First-principles data

| Formula | Space group | Case | Method | Remark | Result |
|---|---|---|---|---|---|
| As2LaP | Pm | - | HSE06 with spin–orbit coupling | - | Seebeck coefficient at zero doping and T = 300 K 23 μV K⁻¹; Seebeck coefficient at zero doping and T = 600 K 5 μV K⁻¹; Seebeck coefficient at zero doping and T = 900 K -16 μV K⁻¹ |
| potassium copper chloride K2CuCl3 | Pnma | hole transport | r2SCAN with spin–orbit coupling | The holes are so heavy that they may hop rather than move in bands, which the calculation assumes | Seebeck coefficient (1e+18 cm⁻³ doping, 900 K) 853 μV K⁻¹; Seebeck coefficient (1e+19 cm⁻³ doping, 900 K) 654 μV K⁻¹; Seebeck coefficient (1e+20 cm⁻³ doping, 900 K) 456 μV K⁻¹; Seebeck coefficient (1e+21 cm⁻³ doping, 900 K) 259 μV K⁻¹ |
| Mo2Na2O11Se2 | C2/c | - | r2SCAN | - | strongest IR peak position 581 1/cm; integrated IR intensity (strongest peak) 4240 km/mol; total infrared intensity 14437 km/mol; ω_LO,max 991 1/cm |
| rubidium lithium lead oxide Rb2Li14Pb3O14 | Immm | 300 K | r2SCAN | - | third-order anharmonic force in classically sampled thermal configurations as a percent of the harmonic force 20; percent of heat-carrying phonon scattering due to four-phonon processes 14; percentage of lattice thermal conductivity from wave-like tunnelling 24 |
| ordered Mg0.4Hg0.2Zn0.4Se | I-4m2 | - | r2SCAN+rVV10 | - | Mg-projected mean phonon frequency 255 1/cm; Hg-projected mean phonon frequency 61 1/cm; Zn-projected mean phonon frequency 141 1/cm; Se-projected mean phonon frequency 148 1/cm |
| yttrium aluminum sulfide YAlS3 | Pnma | hole transport | HSE06 with spin–orbit coupling | - | Seebeck coefficient (1e+18 cm⁻³ doping, 300 K) 481 μV K⁻¹; Seebeck coefficient (1e+19 cm⁻³ doping, 300 K) 289 μV K⁻¹; Seebeck coefficient (1e+20 cm⁻³ doping, 300 K) 134 μV K⁻¹; Seebeck coefficient (1e+21 cm⁻³ doping, 300 K) 48 μV K⁻¹ |
| BF5Sn | Cc | - | r2SCAN+rVV10 and r2SCAN | - | strongest IR peak position 1145 1/cm; integrated IR intensity (strongest peak) 604 km/mol; total infrared intensity 3287 km/mol; ω_LO,max 1213 1/cm |
| O6PbSb2 | P-31m | hole transport | r2SCAN with spin–orbit coupling | - | Seebeck coefficient (1e+18 cm⁻³ doping, 300 K) 510 μV K⁻¹; Seebeck coefficient (1e+19 cm⁻³ doping, 300 K) 315 μV K⁻¹; Seebeck coefficient (1e+20 cm⁻³ doping, 300 K) 138 μV K⁻¹; Seebeck coefficient (1e+21 cm⁻³ doping, 300 K) 46 μV K⁻¹ |
| GeS4Sr2 | Ama2 | - | r2SCAN+rVV10 and r2SCAN | - | strongest IR peak position 260 1/cm; integrated IR intensity (strongest peak) 302 km/mol; total infrared intensity 2144 km/mol; ω_LO,max 410 1/cm |
| I2O7Ti | Cmc2_1 | - | r2SCAN+rVV10 | - | computed E_g of the non-polar reference phase 2.56 eV |
| Ca2O6RuSb | P2_1/c | - | r2SCAN | - | Ca-projected mean phonon frequency 221 1/cm; Ru-projected mean phonon frequency 235 1/cm; Sb-projected mean phonon frequency 238 1/cm; O-projected mean phonon frequency 420 1/cm |
| AlBaFO4Sr2 | I4/mcm | 300 K | r2SCAN | - | cutoff frequency for 50% of the phonon heat transport in 100 nm grains 83 1/cm; cutoff frequency for 90% of the phonon heat transport in 100 nm grains 325 1/cm |